Calculated properties

* Eu3IrO7 [Cmcm]: DFT (r2SCAN) ⟨V_Bader⟩(Eu) 15.1 Å³, ⟨V_Bader⟩(Ir) 11.2 Å³, ⟨V_Bader⟩(O) 12.9 Å³
* Ba2SrBiO6 [P-31c]: DFT (r2SCAN) ⟨V_Bader⟩(Ba) 26.1 Å³, ⟨V_Bader⟩(Sr) 18.4 Å³, ⟨V_Bader⟩(Bi) 12.6 Å³, ⟨V_Bader⟩(O) 18.2 Å³
* Ba3NiZn2 [Pnma]: DFT (r2SCAN) ⟨V_Bader⟩(Ba) 37.3 Å³, ⟨V_Bader⟩(Ni) 25.0 Å³, ⟨V_Bader⟩(Zn) 37.3 Å³
* LaSn2Ge [P4/mmm]: DFT (r2SCAN) ⟨V_Bader⟩(La) 22.2 Å³, ⟨V_Bader⟩(Sn) 27.6 Å³, ⟨V_Bader⟩(Ge) 25.6 Å³
* PtZnIn4 [P4/mmm]: DFT (r2SCAN) ⟨V_Bader⟩(Pt) 25.6 Å³, ⟨V_Bader⟩(Zn) 18.6 Å³, ⟨V_Bader⟩(In) 22.5 Å³
* Hf2N [P-3m1]: DFT (r2SCAN) ⟨V_Bader⟩(Hf) 16.6 Å³, ⟨V_Bader⟩(N) 12.0 Å³
* MnSnSe3 [P2_1/m]: r2SCAN+rVV10 ⟨V_Bader⟩(Mn) 11.9 Å³, ⟨V_Bader⟩(Sn) 18.5 Å³, ⟨V_Bader⟩(Se) 29.5 Å³
* RbBaGaF6 [P-31c]: DFT (r2SCAN) ⟨V_Bader⟩(Rb) 26.5 Å³, ⟨V_Bader⟩(Ba) 27.0 Å³, ⟨V_Bader⟩(Ga) 6.5 Å³, ⟨V_Bader⟩(F) 15.7 Å³
* Hg5Sb2Br5 [P-1]: r2SCAN+rVV10 ⟨V_Bader⟩(Hg) 29.2 Å³, ⟨V_Bader⟩(Sb) 25.4 Å³, ⟨V_Bader⟩(Br) 32.9 Å³
* Ca2Ru2GeSi [P4mm]: DFT (r2SCAN) ⟨V_Bader⟩(Ca) 15.2 Å³, ⟨V_Bader⟩(Ru) 20.3 Å³, ⟨V_Bader⟩(Ge) 26.8 Å³, ⟨V_Bader⟩(Si) 24.1 Å³
* Rb2PdBr3F [Amm2]: r2SCAN+rVV10 ⟨V_Bader⟩(Rb) 26.6 Å³, ⟨V_Bader⟩(Pd) 22.3 Å³, ⟨V_Bader⟩(Br) 37.0 Å³, ⟨V_Bader⟩(F) 16.0 Å³
* Sr2Sc2Si2O [I4/mmm]: DFT (r2SCAN) ⟨V_Bader⟩(Sr) 20.8 Å³, ⟨V_Bader⟩(Sc) 11.1 Å³, ⟨V_Bader⟩(Si) 39.8 Å³, ⟨V_Bader⟩(O) 13.4 Å³
* AgMgSe2 [P4/mmm]: DFT (r2SCAN) ⟨V_Bader⟩(Ag) 17.6 Å³, ⟨V_Bader⟩(Mg) 6.2 Å³, ⟨V_Bader⟩(Se) 29.2 Å³
* Mg3Ni4In [P4/mmm]: DFT (r2SCAN) ⟨V_Bader⟩(Mg) 5.3 Å³, ⟨V_Bader⟩(Ni) 19.6 Å³, ⟨V_Bader⟩(In) 18.2 Å³
* Na4PbCe3S8 [R-3m]: DFT (r2SCAN) ⟨V_Bader⟩(Na) 9.7 Å³, ⟨V_Bader⟩(Pb) 23.9 Å³, ⟨V_Bader⟩(Ce) 19.7 Å³, ⟨V_Bader⟩(S) 33.9 Å³
* SrAg10Al2 [Fmmm]: DFT (r2SCAN) ⟨V_Bader⟩(Sr) 18.9 Å³, ⟨V_Bader⟩(Ag) 20.1 Å³, ⟨V_Bader⟩(Al) 12.1 Å³
* Ti3NbGa2C2 [P3m1]: DFT (r2SCAN) ⟨V_Bader⟩(Ti) 9.7 Å³, ⟨V_Bader⟩(Nb) 13.8 Å³, ⟨V_Bader⟩(Ga) 21.2 Å³, ⟨V_Bader⟩(C) 12.5 Å³
* La6ReCl10 [P1]: r2SCAN+rVV10 ⟨V_Bader⟩(La) 23.3 Å³, ⟨V_Bader⟩(Re) 35.7 Å³, ⟨V_Bader⟩(Cl) 31.8 Å³
* Li3PrP2 [P-3m1]: DFT (r2SCAN) ⟨V_Bader⟩(Li) 3.5 Å³, ⟨V_Bader⟩(Pr) 20.9 Å³, ⟨V_Bader⟩(P) 36.5 Å³
* Ti4TaZn5 [P4/mmm]: DFT (r2SCAN) ⟨V_Bader⟩(Ti) 12.2 Å³, ⟨V_Bader⟩(Ta) 16.6 Å³, ⟨V_Bader⟩(Zn) 17.8 Å³
* Yb7Au3 [P6_3mc]: DFT (r2SCAN) ⟨V_Bader⟩(Yb) 23.8 Å³, ⟨V_Bader⟩(Au) 39.1 Å³
* Dy2Se3 [Pnma]: DFT (r2SCAN) ⟨V_Bader⟩(Dy) 16.3 Å³, ⟨V_Bader⟩(Se) 29.8 Å³
* Rb2ZnSi2O6 [C222_1]: DFT (r2SCAN) ⟨V_Bader⟩(Rb) 24.9 Å³, ⟨V_Bader⟩(Zn) 11.0 Å³, ⟨V_Bader⟩(Si) 2.8 Å³, ⟨V_Bader⟩(O) 16.6 Å³
* Sc3NbRh4 [P4/mmm]: DFT (r2SCAN) ⟨V_Bader⟩(Sc) 10.0 Å³, ⟨V_Bader⟩(Nb) 14.2 Å³, ⟨V_Bader⟩(Rh) 21.6 Å³
* WCrP2 [Pmc2_1]: DFT (r2SCAN) ⟨V_Bader⟩(W) 13.8 Å³, ⟨V_Bader⟩(Cr) 9.6 Å³, ⟨V_Bader⟩(P) 15.8 Å³
* C7H7KO6S [P-1]: r2SCAN+rVV10 ⟨V_Bader⟩(K) 19.9 Å³, ⟨V_Bader⟩(H) 4.1 Å³, ⟨V_Bader⟩(C) 9.4 Å³, ⟨V_Bader⟩(O) 17.7 Å³, ⟨V_Bader⟩(S) 5.1 Å³
* Ca2AuGe2 [C2/m]: DFT (r2SCAN) ⟨V_Bader⟩(Ca) 14.4 Å³, ⟨V_Bader⟩(Au) 28.3 Å³, ⟨V_Bader⟩(Ge) 28.1 Å³
* ScMg3Rh4 [R-3m]: DFT (r2SCAN) ⟨V_Bader⟩(Sc) 9.7 Å³, ⟨V_Bader⟩(Mg) 5.2 Å³, ⟨V_Bader⟩(Rh) 24.0 Å³
* NiRh2Zn3 [P-3m1]: DFT (r2SCAN) ⟨V_Bader⟩(Ni) 12.1 Å³, ⟨V_Bader⟩(Rh) 16.2 Å³, ⟨V_Bader⟩(Zn) 10.7 Å³
* CsKPtF6 [P-31c]: DFT (r2SCAN) ⟨V_Bader⟩(Cs) 37.9 Å³, ⟨V_Bader⟩(K) 20.1 Å³, ⟨V_Bader⟩(Pt) 12.4 Å³, ⟨V_Bader⟩(F) 16.9 Å³
* Sc4Rh2PtZn [R-3m]: DFT (r2SCAN) ⟨V_Bader⟩(Sc) 10.5 Å³, ⟨V_Bader⟩(Rh) 25.1 Å³, ⟨V_Bader⟩(Pt) 26.1 Å³, ⟨V_Bader⟩(Zn) 19.7 Å³
* La2SnO5 [Pnma]: DFT (r2SCAN) ⟨V_Bader⟩(La) 18.9 Å³, ⟨V_Bader⟩(Sn) 10.8 Å³, ⟨V_Bader⟩(O) 15.0 Å³